First-principles data

BaRh2GeP (I4mm, no. 107) by BEEF-vdW -> energy of formation -0.88 eV/atom
CaZn2Si2 (P63/mmc) by PET-OMAD-S (machine-learned potential) -> energy of formation -0.12 eV/atom
ScIn2BN4 (C2/m, no. 12) by PET-OMat-S (machine-learned potential) -> energy of formation 0.12 eV/atom
ZrIBr2 (Ama2) by r2SCAN+rVV10 (remark: doubtful: it includes the strain energy of another functional's geometry) -> energy of formation -1.68 eV/atom